CuInP2S6-type monolayer of CuInP2Se6, εxx = εyy = +1%, relaxed from a polar configuration, dipole along +z | DFT-PBEsol (remark: not checked against measurements) | valence-band maximum (VBM) vs. vacuum above the slab -5.452 eV | energy of the conduction band bottom with the top-side vacuum level set to zero -4.491 eV
an α-In2Se3-type monolayer of AlGaS2Se (S-Al-Se-Ga-S from the bottom), relaxed from a polar start, fourfold metal below and sixfold above | HSE06 on r2SCAN+rVV10 geometries (remark: not checked against measurements; another form is lower than the polar one) | valence band maximum at 0.08 of the way from Γ to M relative to the upper vacuum level -6.755 eV | conduction band minimum at M relative to the top vacuum level -4.979 eV
single NbOI2-type layer of TaOFCl placed with F at the top and Cl at the bottom, optimized after seeding polar displacements | PBEsol with spin-orbit coupling (remark: not checked against measurements; it has no polar well) | valence band maximum relative to the vacuum above (at 0.92 of the way from X to S) -5.999 eV | EC − E_vac,top at 0.92 of the Γ→Y path -5.575 eV
a bilayer of MoSiGeN4 (N-Si-N-Mo-N-Ge-N from the bottom) in AbBcBbA BaAcAaB stacking, sites lettered from the bottom, anions in capitals | rev-vdW-DF2 (remark: not checked against measurements) | valence-band maximum (VBM) vs. vacuum above the slab -5.942 eV | energy of the conduction band bottom with the top-side vacuum level set to zero -5.191 eV
a bilayer of SnSSe (S-Sn-Se from the bottom) on HfSe2 in AbC BaC stacking, sites lettered from the bottom, anions in capitals, strained to a common lattice | HSE06 on r2SCAN+rVV10 geometries (remark: not checked against measurements) | E_VBM(Γ) − E_vac (top side) -5.841 eV | layer-projected weight of the valence band maximum (VBM) on layer 1 from the bottom 100 % | layer-projected weight of the valence band maximum (VBM) on layer 2 from the bottom 0.00 % | conduction band minimum at M relative to the top vacuum level -4.909 eV | CBM weight on layer 1 from the bottom 16 % | CBM weight on layer 2 from the bottom 84 %
antiparallel bilayer of H-WTe2 on ZrS2 in AbC AcA stacking, stacking sequence read from the bottom up, capital letters denote anions, lattice-matched by strain | optB86b-vdW (remark: not checked against measurements; rough, as the gap is nearly or fully closed) | valence-band maximum (VBM) vs. vacuum above the slab -4.929 eV | energy of the conduction band bottom with the top-side vacuum level set to zero -5.016 eV
NbOI2-structured NbOI2 in the monolayer limit, under -1% biaxial strain, relaxed from a polar initial structure | HSE06 on r2SCAN+rVV10 geometries (remark: not checked against measurements) | E_VBM(Γ) − E_vac (top side) -5.836 eV | Y-point conduction-band minimum (CBM) measured from the upper-surface vacuum level -4.238 eV
bilayer of GaSe-type GaInSe2 (Se-In-Ga-Se from the bottom) on SnSe2 in AbC AccA stacking, stacking sequence read from the bottom up, capital letters denote anions, lattice-matched by strain | optB86b-vdW (remark: not checked against measurements) | valence-band maximum (VBM) vs. vacuum above the slab -5.771 eV | energy of the conduction band bottom with the top-side vacuum level set to zero -5.117 eV